We ran r2SCAN ΔSCF on r2SCAN+rVV10 geometries on a surface O atom (bonded to Si, and to Mo of the adsorbate; 0.4 Å below the adsorbate-free surface's top heavy atom) beside the adsorbed product of the step O-Mo(NtBu)2(NMe2)* + O → O-Mo(NtBu)2(NMeCH2)* + OH (earlier: Mo(NtBu)2(NMe2)2 binds at O-H and loses NMe2 as HNMe2) on hydroxylated α-cristobalite SiO2(101) (single silanols, 4.9 OH/nm²) (surface coverage 0.61 nm⁻²) (remark: its lab check passed, but had no case like this; the product may have lower forms) and found that its core-level O 1s binding energy (from the vacuum level of the adsorbate-free surface, calibrated to one measured line) is 536.36 eV, its core-level O 1s binding-energy shift (relative to the substrate's own line) is -1.61 eV, its initial-state part of the O 1s shift (relative to the substrate's own line) is -0.61 eV and its final-state (screening) part of the O 1s shift (relative to the substrate's own line) is -1.00 eV.
When polar orthorhombic (Pca21) ZrO2 with Sn on 3.12% of the cation sites (fully relaxed, single Zr31SnO64 SQS) is calculated with HSE06 hybrid DFT (remark: not checked against measurements), the calculated band gap (counting any defect levels) is 5.41 eV.
When an In atom (bonded to 5 O; 2.88 Å from the defect) at interstitial H (charge -1; as a hydroxyl; nearest metals In at 2.6 Å, In at 2.6 Å, In at 2.8 Å, In at 2.9 Å and In at 3.0 Å) in In2O3 in the amorphous phase is calculated with LAK on r2SCAN geometries (remark: such values missed their lab check, which had only other elements; a learned potential made the glass; it may ionize in a larger cell; metals trap two of the electrons, and in HSE06 such forms are almost never as stable as charge +1; includes a lasting rearrangement of the glass), the quadrupole coupling C_Q of ¹¹⁵In is -341 MHz.
We ran rev-vdW-DF2 on F in a subsurface interstitial site of stepped Mo(321) (F areal density 1.8 nm⁻², energetically preferred site between 2.15 and 4.3 Å deep) and found that its largest displacement of a host atom is 0.46 Å and its strain energy of the host lattice is 2.08 eV.
When a single Mo adatom on Cu(111) with Sb in a quarter of its top layer is calculated with RPBE (remark: not checked against measurements; functionals disagree on its spin; the added element's arrangement is assumed), the hopping diffusion barrier in the easiest direction is 0.229 eV.
We ran ωB97M-V//ωB97X-D3(BJ) on the gas-phase dissociative ionization e⁻ + GeCl4(NHMe2) → GeCl4 + HNMe2⁺ + 2 e⁻ (remark: not checked against measurements) and found that its thermochemical threshold energy at 0 K is 8.52 eV.
When the gas-phase reaction Bi(NEt2)3 + H2O → Bi(NEt2)2(OH) + HNEt2 is calculated with ωB97M(2)//PBE0-D3(BJ) (remark: not checked against measurements; the reactants first form a complex; the barrier from the reactants' complex may be much higher), the activation enthalpy at 298 K (one step, from separated reactants) is -0.1 kJ/mol.
We ran PBEsol ΔSCF on r2SCAN geometries on an Al atom (bonded to 3 O at 1.74 to 1.78 Å and 1 Pt at 2.45 Å; 2.1 Å into the amorphous Al2O3 from the electrode's outer plane) in a stack of metal-insulator-metal structure with Pt(111) electrodes and an amorphous Al2O3 dielectric (remark: atoms' shifts narrowly missed their lab check; one small model of the interface; the oxide's binding energies are probably too high) and found that its core-level Al 2p binding energy (from the Fermi level, calibrated to one measured line) is 73.05 eV.